Computed values

formula & method & remark & grain boundary energy [J m-2] \\
\hline
the Σ3 (111)[1-10] symmetric tilt grain boundary in bcc W & GGA-PBEsol & the same calculation in r2SCAN missed its lab check & 2.456 \\